We ran MACE-MPA-0 (machine-learned potential) on BiSb3Se2Te4 in Cm and found that its K0 is 18 GPa.

We ran DFT (r2SCAN) on IrNiSi2Ti2 in P21/m and found that its cell volume per atom is 13.7 A^3/atom.

We ran LAK on the (0 1 0) surface plane of MgO6V2 in C2/m (6.9 Å thick layer) and found that its IP is 7.95 eV.

We ran DFT (LDA) on a freestanding sheet of Se2W and found that its electron affinity χ is 3.69 eV.

When Ge4Pb2S7SeSn2 in Cm is calculated with GLLB-SC, the effective mass of electrons is 0.36 mₑ.

We ran hybrid DFT (HSE06) on a sheet of SnBiSbTe4 in R3m (2 layers) and found that its computed E_gap is 0.69 eV.

When a film, in (110) orientation, of AgLi (around 13 Å in thickness) is calculated with DFT (r2SCAN), the WF is 3.46 eV.

When a neutral C interstitial (C_i) in C15 Al2Ca (supercell of 24 atoms) is calculated with rSCAN, the DOS within ~0.4 eV of EF is 0.394 states/eV per atom.

When a film, in (110) orientation, of Ta (around 14 angstroms thick, outermost tantalum swapped out for tungsten) is calculated with DFT (PBEsol), the average distance from each atom to its closest neighbor is 2.719 Å, the thickness excluding van der Waals radii is 11.21 Å and the substituent–host NN distance in the slab is 2.670 Å.

When a freestanding sheet of MoS3SeW in Cm (2 monolayers) is calculated with DFT (LDA), the effective mass of electrons is 0.41 mₑ.

We ran DFT (r2SCAN) on BiGeSb3SnTe8 in Pm and found that its cell volume per atom is 32.5 A^3/atom.

When a C-for-N substitution (CN) (next to 2 Ta and 4 W) in N2TaW in Pmm2 (C doping level: 8.33%) is calculated with r²SCAN+rVV10, the DOS within ~0.4 eV of EF is 0.339 states/eV per atom.

When InN4Sc3 in C2/m is calculated with DFT (PBE), the formation energy is -1.34 eV/atom.

When the neutral S self-interstitial (S_i) in kappa-phase Hf9SW4 (supercell of 28 atoms) is calculated with PBE+rVV10L, the DOS within ~0.4 eV of EF is 0.783 states/eV per atom.

When a P-for-Si substitution (PSi) (next to 3 C) in CSi3 in R-3m (P doping level: 16.7%) is calculated with BLYP, the DOS within ~0.4 eV of EF is 0.184 states/eV per atom.

When Nb3S4 in P63/m is calculated with DFT (PBEsol) (remark: doubtful), the DOS within ~0.4 eV of EF is 0.389 states/eV per atom.

When the (10-10) surface plane of hexagonal close-packed Zn (13.7 Å thick layer) is calculated with PBE+D3, the WF is 4.11 eV. In experiments on Zn (P63/mmc), the work function is 4.31 eV (293 K, photoelectric threshold).

We ran DFT (r2SCAN) on AlInNSb in P3m1 and found that its DOS within ~0.2 eV of EF is 0.189 states/eV per atom.

We ran MS2 on Cl6CsRbTl2 in F-43m (remark: doubtful: it includes the strain energy of another functional's geometry) and found that its formation energy is -1.36 eV/atom.

We ran DFT (PBEsol) on AuCuIn4 in I422 and found that its DOS within ~0.2 eV of EF is 0.370 states/eV per atom.

When Ni substituting for Fe in CoFe2O4 in Fd-3m (12.5% Ni) is calculated with DFT (PBE) (remark: doubtful), the cell parameter a is 8.152 Å, the doped-site bond distance d_avg, averaged over the 6 nearest neighbours is 2.010 Å and the lattice volume change on a per-atom basis is 0.551 %.

When the (1 0 1) surface plane of BaFe2P2 in I4/mmm (14.5 Å thick layer) is calculated with PET-OMat-S (machine-learned potential), the surface energy γ is 1.21 J m-2.

When MnO6P2 in P-31m is calculated with DFT (PBEsol) (remark: doubtful), the effective mass of electrons is 2.08 mₑ.

When the (1 1 0) surface plane of Bi2CdSi in I-42d (6.9 Å thick layer) is calculated with DFT (PBE), the WF is 4.21 eV.

We ran DFT (PBEsol) on the (1 0 0) surface plane of tetragonal F2HK (5.6 Å thick layer) and found that its surface energy γ is 0.22 J m-2.

We ran PET-OMat-S (machine-learned potential) on HfVO4 in Pc and found that its Hill shear modulus is 91.81 GPa, its Young's modulus E in the Hill approximation is 239.3 GPa, its Voigt-Reuss-Hill Poisson ratio ν_VRH is 0.303, its polycrystalline longitudinal elastic wave velocity vl is 6.607 km s⁻¹, its isotropic aggregate VS is 3.512 km s⁻¹ and its Debye temperature from elastic wave velocities is 526.8 K.

When Cd2MgTe10Zn7 in Pm is calculated with SevenNet-l3i5 (machine-learned potential), the Hill shear modulus is 16.72 GPa, the Young's modulus E in the Hill approximation is 44.07 GPa, the Γ-point frequency of the computational cell's topmost phonon branch is 253.1 1/cm and the energy of mixing ΔE_mix (reference states: CdZn4Te5 and CdMg4Te5, both in space group R3m) is 3.005 meV atom⁻¹.

We ran DFT (PBE) on neutral antisite Zr on the Ti sublattice (ZrTi) in O9Pb3Ti2Zr in Cmm2 (30-atom host supercell, chemical potentials taken from the elemental phases) and found that its formation energy E_f is -0.54 eV.

We ran DFT (PBEsol) on the (110) surface of AlN in F-43m (9.3 Å film) and found that its surface energy γ is 2.43 J m-2.

We ran DFT (r2SCAN) on the (1 0 0) surface plane of TiSi2-type Ge2Ti (6.2 Å thick layer) and found that its DOS within ~0.2 eV of EF is 0.738 states/eV per atom.

We ran DFT (LDA) on the (11-20) surface plane of AlAsGaN in P3m1 (5.3 Å thick layer) and found that its electron affinity χ is 4.33 eV.

When a neutral Li interstitial (Li_i) in MoS8W3 in Pmm2 (24-atom host supercell, chemical potentials taken from the elemental phases) is calculated with r²SCAN+rVV10 (remark: doubtful: it includes the strain energy of another functional's geometry), the formation energy E_f is -0.29 eV.